## Mo (molybdenum) (#229), cleavage along a (110) plane doped with S at Mo sites, S coverage 3.56 atoms nm⁻² or 1 per 4 primitive 1×1 cells, no net cell charge, cleavage through a 2.23 Å interlayer gap
RPBE on rescaled r2SCAN geometries results
remark: not checked against measurements
change in the rigid work of separation per S atom (from the pure crystal's): -2.07 eV
peak traction (in rigid separation, estimated at r2SCAN's peak opening): 27.4 GPa
relative change in the peak traction (from the pure crystal's, estimated at r2SCAN's peak opening): -22.2 %